Li3PSe4 [I-42m] by PET-OMAD-S+D3(BJ) (machine-learned potential) → G<sub>Hill</sub> 6.93 GPa, VRH Young's modulus 19.45 GPa, single-crystal elastic constant C11 41.04 GPa, single-crystal elastic constant C12 30.89 GPa, single-crystal elastic constant C13 31.46 GPa, single-crystal elastic constant C33 33.73 GPa
HfSnS<sub>2</sub>Se<sub>2</sub> [P3m1, No. 156], Sb<sub>S</sub> (next to 3 Hf), 1 in every 8 substituted by DFT-PBEsol (remark: doubtful: it includes the strain energy of another functional's geometry) → energy of substitution 3.0 eV
In<sub>3</sub>AlGa<sub>4</sub>As<sub>8</sub> [Pm, No. 6] by HSE03 (remark: doubtful: it includes the strain energy of another functional's geometry) → energy of mixing ΔE<sub>mix</sub> (reference states: In<sub>3</sub>Ga<sub>5</sub>As<sub>8</sub> and In<sub>3</sub>Al<sub>5</sub>As<sub>8</sub>, both in space group Amm2) 0.426 meV atom⁻¹
CuCrSe2 [R3m], (11-20) surface, 7.3 Å film by DFT (LDA) → maximum spin magnetic moment on a single atom 2.966 μ_B
BaAu<sub>5</sub> [P6/mmm, No. 191] by DFT-PBE → average DOS within approximately ±0.4 eV of the Fermi level 0.398 states/eV per atom
In<sub>6</sub>AlP<sub>2</sub>As<sub>5</sub> [P1, No. 1] by B3LYP → calculated largest eigenvalue gap in the neighborhood of the Fermi level 1.293 eV, calculated HOMO-LUMO energy gap ΔE<sub>HL</sub> 1.293 eV
Mg4SnSi3N8 [C2], Ga substituting for Si (site 2 of 2), 1 in 6 by PBEsol+D3(BJ) → total spin magnetic moment of the cell 0.990 μ_B, maximum spin magnetic moment on a single atom 0.124 μ_B
MgO, (10-10) film, about 12 Å thick, with Ni for the outermost Mg by DFT-r2SCAN → average DOS within approximately ±0.2 eV of the Fermi level 0.179 states/eV per atom
wurtzite AlSb [P6<sub>3</sub>mc, No. 186] by TPSS → calculated direct gap E<sub>g</sub>,dir 1.104 eV; vs experimental value: AlSb (zincblende, F-43m): smallest direct gap = 2.32 eV (77 K, optical)
β-Ga2O3 [C2/m], (100) surface, 17.9 Å film by DFT-PBEsol → E<sub>vac</sub> − E<sub>VBM</sub> 7.1 eV
cubic Li<sub>3</sub>Sb(110) slab, 9.3-Å-thick slab by HSEsol → E<sub>vac</sub> − E<sub>VBM</sub> 4.2 eV; vs experimental value: Li3Sb (α, Na3As type, P63/mmc): ionisation energy = 3.9 eV (photoemissive threshold)
AlBP2 [P-4m2] by DFT (LDA) (remark: doubtful) → static dielectric constant 11
HfZr2CN2 [Imm2] by DFT-PBEsol → volume 12 Å^3/atom
face-centered cubic Pd, Au<sub>Pd</sub>, 1 in every 27 substituted by DFT-r2SCAN (remark: doubtful) → average DOS within approximately ±0.4 eV of the Fermi level 1.480 states/eV per atom
W<sub>2</sub>MoS<sub>4</sub>Se<sub>2</sub> [Cm, No. 8], freestanding sheet, number of layers: 1 by HSE06@PBE → E<sub>vac</sub> − E<sub>VBM</sub> 5.7 eV
TiO<sub>2</sub>, (100) slab, ca. 9 Å thick by r²SCAN+rVV10 → E<sub>vac</sub> − E<sub>VBM</sub> 8.1 eV
BiSbSeTe<sub>2</sub> [R3m, No. 160] by PET-OMat-S+D3(BJ) (machine-learned potential) → lowest optical phonon frequency at Γ (imaginary shown as negative) 45.42 cm-1
Sc<sub>2</sub>AlN<sub>3</sub> [P-3m1, No. 164] by PET-OMat-S (machine-learned potential) → volume 11 Å^3/atom
W<sub>2</sub>MoSi<sub>6</sub>(001) slab [C222, No. 21], 19.8-Å-thick slab by DFT (LDA) (remark: doubtful: it includes the strain energy of another functional's geometry) → specific surface energy 2.3 J/m²
chalcopyrite CuInS2 [I-42d], (110) surface, 5.9 Å film by revPBE → E<sub>vac</sub> − E<sub>CBM</sub> 4.1 eV; vs experimental value: CuInS2 (chalcopyrite, I-42d): electron affinity = 4.04 eV
Bi<sub>2</sub>TaNb<sub>3</sub>Ge<sub>4</sub>Sb<sub>2</sub> [I4mm, No. 107] by DFT-PBE → average DOS within approximately ±0.4 eV of the Fermi level 0.302 states/eV per atom
ZrTiGe<sub>2</sub>Si<sub>2</sub> [C2, No. 5] by PET-MAD-S 1.6 (machine-learned potential) → lowest optical phonon frequency at Γ (imaginary shown as negative) 89.08 cm-1
ordered Ge<sub>0.5</sub>Si<sub>0.5</sub>O<sub>2</sub>(110) slab [I4<sub>1</sub>md, No. 109], 8.6-Å-thick slab by DFT-PBEsol → E<sub>vac</sub> − E<sub>CBM</sub> 5.6 eV
CaGe, (001) slab, ca. 8 Å thick by DFT (LDA) → lattice constant a 4.427 Å, lattice constant b 10.59 Å, average distance from each atom to its closest neighbor 2.778 Å, thickness between the outermost atoms 6.224 Å
TiVSi<sub>4</sub> [P2/c, No. 13] by DFT-PBE → lattice constant a 4.703 Å, lattice constant b 8.465 Å, lattice parameter c 4.705 Å, ρ 4.321 g/cm³, average distance from each atom to its closest neighbor 2.493 Å, lattice angle β of the conventional cell 120.0 degrees
Ag<sub>2</sub>Ni<sub>3</sub>Sn<sub>2</sub>(010) slab [Cm, No. 8], 8.0-Å-thick slab by DFT-PBEsol → work function Φ 4.6 eV
MgHfRe2Fe2 [Pm], neutral Re vacancy (site 3 of 4), 36-atom cell, from the pure elements by DFT-PBEsol → formation enthalpy 1.8 eV
VSe<sub>2</sub>, As<sub>Se</sub> in a sheet, As doping level: 7.14% by DFT-PBE → average DOS within approximately ±0.4 eV of the Fermi level 0.595 states/eV per atom, spin polarisation near the Fermi level 8.85 %, total spin magnetic moment of the cell 4.607 μ_B, maximum spin magnetic moment on a single atom 0.750 μ_B
Mo<sub>3</sub>Ru<sub>3</sub>Co(11-20) slab [R3m, No. 160], 4.0-Å-thick slab by DFT-PBEsol → average distance from each atom to its closest neighbor 2.433 Å, vertical distance between the film's topmost and bottommost nuclei 2.446 Å, minimum interatomic distance 2.149 Å
ordered AlP<sub>0.5</sub>As<sub>0.5</sub> [R3m, No. 160] by DFT (LDA) → calculated direct gap E<sub>g</sub>,dir 2.121 eV
AlGa5Se6, sheet by vdW-DF-cx (remark: doubtful) → E<sub>vac</sub> − E<sub>VBM</sub> 5.8 eV
BaLaFe2O6 [Fm-3m] by DFT-r2SCAN (remark: doubtful) → G<sub>Hill</sub> 95.70 GPa, VRH Young's modulus 238.8 GPa, Poisson's ratio (Hill) 0.248, longitudinal acoustic velocity (polycrystalline average) 6.532 km/s, isotropic aggregate V<sub>S</sub> 3.783 km/s, θ<sub>D</sub> from the mean sound velocity 545.8 K